DFT results

Q: What does RPBE give for Ir diffusion in bulk fcc Rh (remark: the same calculation in r2SCAN missed its lab check)?
A: The migration energy of the Ir–vacancy pair on Rh sites is 2.12 eV.